Calculated properties

Calculations on substitutional Al next to substitutional Se in diamond cubic silicon (Fd-3m, #227) (charge 0, spin 1/2, about C3v symmetry, nucleus: Si with 4 Si at 2.35 to 2.36 Å, 5.81 Å from the atom with the most spin, mean of 6 alike) with DFT-HSE06 (remark: probably depends on the cell's size; the isotropic part lacks core polarization) yield an isotropic ²⁹Si hyperfine coupling a of -18.8 MHz and an axial ²⁹Si hyperfine coupling b (A∥ = a + 2b) of -0.55 MHz.
Calculations on P on the Si site next to P on the Si site in zircon-type hafnium orthosilicate (charge +1, spin 1/2, about C1 symmetry, nucleus: Si with 4 O at 1.62 to 1.63 Å, 5.51 Å from the atom with the most spin) with DFT-HSE06 (remark: this charge is never the stable one; the isotropic part lacks core polarization) yield an isotropic ²⁹Si hyperfine coupling a of -1.77 MHz and an axial ²⁹Si hyperfine coupling b (A∥ = a + 2b) of -0.21 MHz.
Calculations on vanadium on the Si site in β-silicon nitride (P6_3/m, #176) (charge -2, spin 3/2, about Cs symmetry, nucleus: Si with 4 N at 1.64 to 1.75 Å, 3.14 Å from the atom with the most spin) with PBEsol on HSE06 geometries (remark: the isotropic part lacks core polarization) yield an isotropic ²⁹Si hyperfine coupling a of -6.62 MHz and an axial ²⁹Si hyperfine coupling b (A∥ = a + 2b) of 0.58 MHz.
With r2SCAN on HSE06 geometries, we obtain for Be on the Si site next to vanadium on the Si site in 4H-silicon carbide (4H polytype, charge 0, spin 1/2, on the hexagonal site of Si and the quasi-cubic site of Si, about C1 symmetry, nucleus: Si with 4 C at 1.86 to 1.90 Å, 1.86 Å from the atom with the most spin, the highest in isotropic coupling's size of 3 such) (remark: the isotropic part lacks core polarization) an isotropic ²⁹Si hyperfine coupling a of 25.5 MHz and an axial ²⁹Si hyperfine coupling b (A∥ = a + 2b) of -1.26 MHz.
Calculations on Hf on the Si site next to N on the O site in quartz (silicon dioxide) (P3_221, #154) (charge +2, spin 1/2, about C1 symmetry, nucleus: Si with 4 O at 1.58 to 1.74 Å, 2.74 Å from the atom with the most spin) with PBEsol on HSE06 geometries (remark: the isotropic part lacks core polarization) yield an isotropic ²⁹Si hyperfine coupling a of 6.38 MHz and an axial ²⁹Si hyperfine coupling b (A∥ = a + 2b) of -1.07 MHz.